First-principles data

When PbGeS3 (P21/c) is measured, the band gap is 2.57 eV (monoclinic). With HSE06@PBE, we obtain for PbGeS3 in P21/c, #14 a computed band gap of 2.50 eV.